Computed values

[PBEsol ΔSCF on r2SCAN+rVV10 geometries] bare (010) β-Ga2O3, surface Ga atom (bonded to 3 O, and to Cl of the adsorbate; level with the adsorbate-free surface's top heavy atom; one of 2 alike) beside intact adsorbed HfCl4, at a coverage of 0.73/nm² (remark: its lab check passed, but had no case like this; the surface is metastable, as it has a lower form; at best metastable, as a reacted form is lower; a bond of the surface opens): ΔBE(Ga 2p3/2) vs. the substrate peak = 0.71 eV